First-principles data

Within r²SCAN molecular dynamics, the recoil ejection of CuF from the surface of clean Cu(111) surface after addition of 4.6 F/nm² (kick along the outward normal to the group CuF as a whole with ligands that it shared with its neighbours, which has 9 Cu-Cu and 2 F-Cu bonds to the surface and whose Cu lies 1.45 Å below the highest atom, 0.66 nm² cell at 0 K, one trajectory after a recoil of 5.387 eV) (remark: may be off, as the trajectory didn't conserve energy well) is found to have a rise of the CuF (at 15.4 fs) of 0.530 Å, a rise of the CuF (at 30.9 fs) of 1.02 Å, a rise of the CuF (at 50.48 fs) of 1.58 Å, a rise of the CuF (at 70.04 fs) of 2.06 Å, a rise of the CuF (at 92.92 fs) of 2.52 Å and a rise of the CuF (at 122.34 fs) of 3.03 Å.